Computed values

ordered Ba₀.₈Sr₀.₂Te in R-3m, No. 166 by GGA-PBEsol → directionally averaged long-wavelength refractive index 2.504
KTlS in P3m1 by GGA-PBEsol → directionally averaged long-wavelength refractive index 2.398